DFT results

CHGNet 0.3.0 (machine-learned potential) predicts that RuNi2Cu2 in #12 (biaxially strained by -1.5% in the (100) plane) has an energy relative to the unstrained cell of 4.093 meV/atom and a mean in-plane stress, positive in tension of -3.750 GPa.

PBE+D3(BJ) predicts that Hf3SnSe8 in P-3m1 (-0.8% biaxial strain in the (0001) plane) has a density of states within about 0.4 eV of the Fermi level of 0.168 states/eV per atom, an energy relative to the unstrained cell of 1.192 meV/atom and a mean in-plane stress, positive in tension of -0.949 GPa.

DFT-LDA predicts that rutile SnO2 in #136 has a hole mass (harmonic mean over directions) of 1.373 m_e.

GGA-PBEsol predicts that NbSi5C6 in #156 (in the GeSi5C6 lattice) has a density of states within about 0.4 eV of the Fermi level of 0.194 states/eV per atom.

SevenNet-0 (machine-learned potential) gives Sr2ZrSnO6 in #12 (remark: without LO-TO splitting) a top optical phonon of 734 cm⁻¹.

GGA-PBEsol predicts that Fe2CoMnB4 in #6 has an energy of formation of -0.5 eV per atom.

WC predicts that NbZrN2 in #187 has a density of states within about 0.2 eV of the Fermi level of 0.373 states/eV per atom.

r²SCAN gives SnGeO4 in #13 (-3.6% biaxial strain parallel to (100), zero out-of-plane strain) a static permittivity of 12.

DFT-LDA gives TiNiGe2Si2 in #5 (at 10 GPa) a density of states within about 0.2 eV of the Fermi level of 0.528 states/eV per atom.

PET-OMat-S+D3(BJ) (machine-learned potential) gives phenacite-type Ge3N4 (+0.8% [0001] uniaxial strain) a volume of 13 Å³ per atom.

LDA (VWN) predicts that HgBr in #139 (-0.8% [100] uniaxial strain) has a theoretical smallest direct gap of 2.438 eV.

GGA-PBE gives MgZrO3 in #12 a mean distance from the Zr site to its 4 nearest neighbours of 1.980 Å.

DFT-LDA predicts that Cd2SSe in P-4m2 (-1.5% biaxial strain in the (110) plane) has an energy relative to the unstrained cell of 1.826 meV/atom and a mean in-plane stress, positive in tension of -0.761 GPa.

r²SCAN predicts that Sr2WMoO6 in Fm-3m has a volume of 13 Å³ per atom.

GGA-PBE predicts that Pb2NbRuO6 in #123 has a density of states within about 0.2 eV of the Fermi level of 0.280 states/eV per atom, a spin polarisation near the Fermi level of -50.36 % and a largest spin moment on one atom of 0.834 μB.

DFT-LDA gives Au2Na in Fd-3m (on the lattice of Au2Pb) a theoretical band gap of 0.0 eV.